First-principles data

r2SCAN gives a Zn atom (bonded to 4 O; 3.81 Å from the defect) at interstitial H (charge -1; as a hydroxyl; nearest metals Zn at 2.5 Å, In at 2.5 Å, Zn at 2.6 Å, Zn at 2.6 Å and In at 2.7 Å) in amorphous 1:1:4 indium-gallium-zinc oxide (remark: such values missed their lab check; a learned potential made the glass; it may ionize in a larger cell; metals trap two of the electrons, and in HSE06 such forms are almost never as stable as charge +1; includes a lasting rearrangement of the glass) a ⁶⁷Zn quadrupolar coupling constant C_Q of -25.1 MHz and an asymmetry ηQ of the quadrupole coupling tensor of 0.47.
B2GP-PLYP-D3(BJ)//ωB97X-D3(BJ) gives the gas-phase dissociative electron attachment e⁻ + GeH2(OMe)2 → GeH(OMe)2⁻ + H (remark: not checked against measurements) a thermochemical threshold at 0 K of 1.41 eV.
ωB97M-V/SMD//B3LYP-D4 with no outer waters gives [Mn(NH3)(OH)(H2O)4]+ in water (octahedral, sextet) a Wiberg index of the manganese–ammine bond of 0.19, a manganese–hydroxo Wiberg bond order (WBO) of 0.32, a smallest WBI between Mn and a coordinated water molecule of 0.11 and a largest Mn–water Wiberg bond order of 0.12.
HSE06 ΔSCF predicts that an O atom (bonded to 2 Si at 1.59 Å with an angle of 166°; 6.0 Å into the amorphous SiO2 from the interface) in a stack of relaxed-Si0.5Ge0.5(001)/SiO2 heterostructure (remark: atoms' shifts narrowly missed their lab check; one small model of the interface; the alloy is an ordered stand-in) has an O 1s binding energy shift relative to the average inside the amorphous SiO2 of -0.04 eV.
r2SCAN+rVV10//rev-vdW-DF2 gives CCHCHCCHC* → CCHCHC* + CHC* on Ni(111) (remark: not checked against measurements) a surface reaction energy ΔE, each adsorbate in its own cell of 0.06 eV.
r2SCAN-D4/SMD//B3LYP-D4 with no outer waters predicts that the aqueous conversion of [Mg(SO4)(H2O)5] (octahedral, singlet, ligand bound by 1 sulfuryl O) to [Mg(SO4)(H2O)4] (trigonal bipyramidal, singlet, ligand bound by 1 sulfuryl O) (balanced by liquid water; ligand, in any protonation state: sulfate) (remark: not checked against measurements) has a standard Gibbs free energy change at 25 °C of 18.6 kJ/mol.
r2SCAN gives an O atom (bonded to 2 In, 1 Ga and 1 Zn; 3.64 Å from the defect) at interstitial H (charge -1; as a hydroxyl; nearest metals Zn at 2.4 Å, In at 2.6 Å, In at 2.6 Å, In at 2.9 Å and Zn at 3.2 Å) in low-density non-crystalline InGaZnO4 (mass density 4.75 g/cm³) (remark: not checked against measurements; a learned potential made the glass; it may ionize in a larger cell; metals trap two of the electrons, and in HSE06 such forms are almost never as stable as charge +1; without the cell's charged background, about 0.2 eV higher per unit of positive charge; with the core hole its sign may differ) a ΔEB(O 1s, initial state) with respect to the pristine-film O average of 0.29 eV and a change in the atom's initial-state O 1s binding energy on introducing the defect of -0.05 eV.
PBEsol predicts that antipolar orthorhombic (Pbca) HfO2 with Ca on 3.12% of the cation sites and compensating vacancies on 1.56% of the O sites (clamped to the polar phase's (001) plane at +2% biaxial strain, in its own lowest orientation, one quasi-random Hf31CaO63 cell) (remark: not checked against measurements) has an energy relative to the polar orthorhombic Pca2_1 film of -26.7 meV per formula unit.